Calculated properties

When LuB3O6 [R3c] is calculated with r2SCAN, the magnetic moment per atom is 0.00 μB per atom.
We ran HSE06 on Y3RuO6 [R-3] and found that its calculated direct gap E_g^dir is 2.21 eV.
We ran r2SCAN on a (1 1 0)-oriented TiV2Cu surface [P4/nmm] and found that its specific surface energy is 2.13 J m-2.
When V2BeC2 [P63/mmc] is calculated with r2SCAN, the bulk modulus B is 240 GPa.